DFT results

Crystal; Symmetry; Method; Relaxation strength for thermoelastic damping at 300 K from HSE06 [parts per thousand]
Al₂MgGeN₄; I4̄2m; derived from first-order quasi-harmonic phonons in HSE06 (with r²SCAN's k-mesh correction); 2.40